Simulation summary

the surface reaction CoO(CH2CHCH2)_ads → Co(CH2CHCH2)_ads + O_ads on single-crystal Co(0001) was studied in optB88-vdW//rev-vdW-DF2 (remark: this method puts whole depositions too far uphill), where its reaction energy (each species adsorbed separately) equals 0.19 eV.

the reaction cyclo[CH(SiCl3)CHCHCHCH]* → (Cp)* + SiCl3* on Ni/Si-terminated NiSi(111) was studied in RPBE//rev-vdW-DF2 (remark: not checked against measurements), where its reaction energy (each species adsorbed separately) equals -0.57 eV.

Within RPBE//rev-vdW-DF2, the reaction Al(Me-amd)(C2H5)* → Al(Me-amd)* + C2H5* on Al-terminated θ-CuAl2(001) (Me-amd: N,N'-dimethylacetamidinate) (remark: this method puts whole depositions too far uphill) is found to have a reaction energy (each species adsorbed separately) of 0.46 eV.

Within r2SCAN+rVV10//rev-vdW-DF2, the surface reaction H2(ad) → 2 H(ad) on Ru(0001) with coadsorbed cyclopentadienyl at 2.5 nm⁻² (supercell area of 1.59 nm²) (remark: not checked against measurements; an adsorbed state may be short-lived) is found to have a reaction energy (each species adsorbed separately) of -1.14 eV.

Within rev-vdW-DF2//r2SCAN+rVV10, the reaction [S]* + MoCl5 → Cl* + [S]MoCl4* at a full inhibitor layer of benzenethiol (bound by PhSH → C6H5* + S* + ½ H2; 2.0 per nm²) on bare tungsten(110) (surface cell area 1.48 nm²) (remark: not checked against measurements) is found to have a reaction energy (from the separated reactants to the adsorbed products) of -1.88 eV and a reaction energy (from the separated reactants to the separated products) of 0.98 eV.

Within r2SCAN+rVV10//rev-vdW-DF2, the reaction CH3C* → CH2C* + H* on Si-terminated CoSi2(111) (remark: not checked against measurements) is found to have a reaction energy (each species adsorbed separately) of 0.00 eV.

Within optB88-vdW//rev-vdW-DF2, Rh–O bond scission in RhO(Me-amd)* to form Rh(Me-amd)* and O* on Rh(111) (Me-amd: N,N'-dimethylacetamidinate) (remark: this method puts whole depositions too far uphill) is found to have a reaction energy (each species adsorbed separately) of 0.13 eV.

Within ωB97M-V//r2SCAN+rVV10, the reaction [C4H9O3P]H* + HfCl4 → [C4H9O3P]HfCl3* + HCl at a full inhibitor layer of butylphosphonic acid (bound by BuPO3H2 + H* → PC4H10O3* + H2; 5.1 per nm²) on Si(100)-(2×1):H with one H per dimer atom (surface cell area 1.18 nm²) (remark: not checked against measurements; a chelated product may be lower) is found to have a reaction energy (from the separated reactants to the separated products) of 1.61 eV.

Within r2SCAN+rVV10, the reaction O-H* + CoCp(CO)2 → O-Co(CO)2* + CpH (CoCp(CO)2 = dicarbonyl(cyclopentadienyl)cobalt) on amorphous Al2O3 with 7.2 OH per nm² (1.11 nm² cell) (remark: not checked against measurements; one patch of a glass that a learned potential made; the slab has a lower form) is found to have a reaction energy (from the separated reactants to the adsorbed products) of -0.27 eV, a reaction energy (from the separated reactants to the separated products) of 0.28 eV and a desorption energy of the gaseous product of 0.55 eV.

the reaction Al(N(CH3)2)(Cp)* → Al(N(CH3)2)* + (Cp)* on Al-terminated RuAl(100) was studied in r2SCAN+rVV10//rev-vdW-DF2 (remark: this method puts whole depositions too far uphill), where its reaction energy (each species adsorbed separately) equals 0.41 eV.

Al(CH3CH(CH2)CH3)3Cl* → Al(CH3CH(CH2)CH3)2Cl* + CH3CH(CH2)CH3* on the Al/Sc-terminated Al3Sc(111) surface was studied in rev-vdW-DF2 (remark: this method puts whole depositions too far uphill), where its reaction energy (each species adsorbed separately) equals -0.77 eV.

the surface dissociation step CH3C(O)CC(CH3)O* + * → CH3CCC(CH3)O* + O* on Al/Ni-terminated NiAl(110) was studied in optB88-vdW//rev-vdW-DF2 (remark: not checked against measurements), where its reaction energy (each species adsorbed separately) equals -0.27 eV.

Within optB88-vdW//rev-vdW-DF2, MoO2(HBr)(NH)_ads → MoO2(NH)_ads + HBr_ads on Mo2N(001) (β phase, Mo/N surface termination) (remark: this method puts whole depositions too far uphill) is found to have a reaction energy (each species adsorbed separately) of -0.24 eV.

the reaction TiH(N(CH3)2)2Cl* + H* → Ti(N(CH3)2)2Cl* + H2* on Al-terminated Al3Ti(110) was studied in r2SCAN+rVV10//rev-vdW-DF2 (remark: this method puts whole depositions too far uphill), where its reaction energy (each species adsorbed separately) equals 0.61 eV.

the surface reaction BH2Br_ads → BH2_ads + Br_ads on single-crystal Mo(321) was studied in rev-vdW-DF2 (remark: not checked against measurements), where its reaction energy (each species adsorbed separately) equals -1.50 eV.

Within HSE06-D3(BJ)//r2SCAN+rVV10, the etch step (*Ge)2GeCl2 → the surface without it + GeCl2(g) (GeCl2 leaving; once the site has reacted with 1 Cl2) on Ge(100)-(2×1):Cl with one Cl on each dimer atom (1.28 nm² supercell) (remark: r2SCAN+rVV10 missed its lab check on desorption; includes the strain of a crowded layer) is found to have a reaction energy (to the separated products) of 1.18 eV and a desorption energy of the gaseous product of 0.46 eV.

Within ωB97M-V//r2SCAN+rVV10, the reaction O-[C3H9Si]* + Ru(EtCp)2 → O-Ru(EtCp)* + [C3H9Si]EtCp (Ru(EtCp)2 = bis(ethylcyclopentadienyl)ruthenium) at a full inhibitor layer of (diethylamino)trimethylsilane (bound by SiMe3(NEt2) + H* → SiC3H9* + C4H11N; 2.8 per nm²), less one molecule per cell, on non-crystalline SiO2 with 4.1 surface OH groups per square nanometer (surface cell area 1.45 nm²) (remark: not checked against measurements; one patch of a glass that a learned potential made; the slab has a lower form) is found to have a reaction energy (from the separated reactants to the adsorbed products) of 2.70 eV and a reaction energy (from the separated reactants to the separated products) of 3.71 eV.

The etch step *Ga + *OH + HCl(g) → *Ga-Cl + H2O(g) (HCl turning OH into H2O) on hydroxylated β-Ga2O3(010), with 5.8 terminal OH and 5.8 bridging OH per nm² (1.37 nm² cell) was studied in rev-vdW-DF2//r2SCAN+rVV10 (remark: not checked against measurements), where its reaction energy (from the separated reactants to the separated products) equals -0.50 eV, its reaction energy (from the separated reactants to the separated products, at the best site found) equals -0.56 eV, its reaction energy (from the separated reactants to the adsorbed products, before desorption) equals -1.22 eV and its desorption energy of the gaseous product equals 0.72 eV.

Within optB88-vdW//rev-vdW-DF2, the surface reaction CH2C(CH2)O_ads → CH2C(CH)O_ads + H_ads on single-crystal Cu(111) (remark: not checked against measurements) is found to have a reaction energy (each species adsorbed separately) of 1.13 eV.

The etch step *IrO + *O → IrO2(g) (the Ir is an adatom, and takes O from the terrace) on Ir(111) whose terrace holds 3.9 O atoms per nm² (1.02 nm² supercell) was studied in r2SCAN+rVV10 (remark: not checked against measurements; a structure isn't fully relaxed), where its reaction energy (to the adsorbed product in its lowest form found) equals -0.17 eV.

Within rev-vdW-DF2//r2SCAN+rVV10, the reaction Ru(EtCp)2 → C14H17Ru* + H* (by C-H scission, on the surface's metal atoms; Ru(EtCp)2 = bis(ethylcyclopentadienyl)ruthenium) at a full inhibitor layer of bis(dimethylamino)dimethylsilane (bound by SiMe2(NMe2)2 → SiC4H12N* + C2H6N*; 1.1 per nm²) on bare TiN(100) (1.78 nm² cell) (remark: not checked against measurements; other bonds change too) is found to have a reaction energy (from the separated reactants to the adsorbed products) of 0.77 eV.

Within r2SCAN+rVV10//rev-vdW-DF2, the reaction (Cp)* → cyclo[CCHCHCHCH]* + H* on Al-terminated Al3Ta(110) (remark: not checked against measurements) is found to have a reaction energy (each species adsorbed separately) of 0.96 eV.

Within rev-vdW-DF2, the surface dissociation step Hf(NH3)Cl4* + * → Hf(NH2)Cl4* + H* on Hf/N-terminated HfN(100) (remark: this method puts whole depositions too far uphill; the program warned about an electronic state) is found to have a reaction energy (each species adsorbed separately) of -0.52 eV.

Within r2SCAN+rVV10, the reaction P=O + HF → P(F)-OH of one molecule with one P=O bond in BPSG dielectric containing three boron and two phosphorus atoms per 14 silicon atoms (represented by Si28B6P4O75) (at one 1.45 Å bond picked as typical, with the attacked P bonded to O at 1.45, O at 1.57, O at 1.57 and O at 1.58 Å, and the double bond's O to P at 1.45 Å, the 2nd of 2 such) (remark: this method missed its lab check on reaction energies; the glass is a bond-switching model) is found to have a reaction energy (from the free gas and the empty glass, negative if favourable) of -0.38 eV.

The reaction N-H* + Ru(PhEt)(Et-chd) → N-Ru(PhEt)(Et-chd·H)* (Ru(PhEt)(Et-chd) = (1-ethyl-1,4-cyclohexadiene)(ethylbenzene)ruthenium) on amorphous Si3N4 film surface with NH2 and NH site densities of 4.3 and 4.3 nm⁻², respectively (surface cell area 1.16 nm²) was studied in HSE06-D3(BJ)//r2SCAN+rVV10 (remark: not checked against measurements; its edge-sharing tetrahedra may be unusually reactive; one patch of a glass that a learned potential made; the path runs on past a lower product; the slab has a lower form), where its reaction energy (from the separated reactants to the adsorbed products) equals 0.69 eV.

Within ωB97M-V//r2SCAN+rVV10, the reaction H(g) + H* → H2(g) (abstraction by a radical) at a surface Ga atom on H-covered GaN(0001) (H on three top atoms in four, 1.05 nm² cell) (remark: not checked against measurements) is found to have a reaction energy (from the separated reactants to the separated products) of -0.97 eV, a reaction energy (from the separated reactants to the adsorbed products, before desorption) of -1.23 eV and a desorption energy of the gaseous product of 0.26 eV.

The reaction Ta(NMe2)5 → Ta(NMe2)4* + NMe2* (dissociative adsorption) on bare amorphous InGaZnO4 (1.16 nm² supercell) was studied in HSE06-D3(BJ)//r2SCAN+rVV10 (remark: not checked against measurements; one patch of a glass that a learned potential made; other bonds change too), where its reaction energy (from the separated reactants to the product) equals -3.86 eV.

Within rev-vdW-DF2, the reaction CCHCHCCC* → CCHCHC* + C2* on Al/Ir-terminated IrAl(110) (remark: not checked against measurements) is found to have a reaction energy (each species adsorbed separately) of 0.13 eV.

Within r2SCAN+rVV10//rev-vdW-DF2, the reaction Ti(cyclo[CCHCHCHCHCH])* → Ti* + cyclo[CCHCHCHCHCH]* on Al-terminated γ-TiAl(110) (remark: this method puts whole depositions too far uphill; the energy of spin polarization is rev-vdW-DF2's; the slab's lower magnetic state isn't used) is found to have a reaction energy (each species adsorbed separately) of 1.97 eV.

cyclo[CH(SiCl3)CHCHCHCH](ads) → C5H5(ads) + SiCl3(ads) over Si-terminated NbSi2 (10-12) was studied in r2SCAN+rVV10//rev-vdW-DF2 (remark: not checked against measurements), where its reaction energy (each species adsorbed separately) equals -0.10 eV.

The reaction Cl* + H* → HCl(g) (recombinative desorption) at the two atoms of one dimer (Si-Cl and Si-H) on otherwise H-covered Si(001)-2×1, with one Sn atom in the nearest like top site that isn't bonded to the site (2.36 nm² cell) was studied in r2SCAN+rVV10 (remark: not checked against measurements), where its reaction energy (to the separated products) equals 3.07 eV.

Within rev-vdW-DF2, SiH2CH2CHCH2(ads) → CH2CHCH2(ads) + SiH2(ads) on δ-Ni2Si(100) with Ni termination, axes b < a < c (remark: not checked against measurements) is found to have a reaction energy (each species adsorbed separately) of 0.44 eV.